When tetragonal Tl₂HgSnTe₄ (space group I4̄2m, tetragonal) is calculated with PBEsol, quasi-harmonic to first order, the average linear thermal expansion coefficient at room temperature (PBEsol) is 27.7 ppm/°C, the average Grüneisen parameter at room temperature (PBEsol) is 1.60 and the PBEsol thermal pressure coefficient at room temperature is 2.10 MPa/K.

We ran HSE06 hybrid DFT on Fr$_2$NaAcCl$_6$ (francium sodium actinium chloride) (space group Fm-3m) and found that its ΔH$_f$ is -2.29 eV per atom.

We ran HSE06 hybrid DFT on Cs$_4$AuSbCl$_{10}$ (space group P4/mmm) and found that its calculated energy gap is 0.40 eV.

When Zn$_3$PI$_2$Br (space group Pm) is calculated with HSEsol, the atomic volume is 27.9 Å3/atom.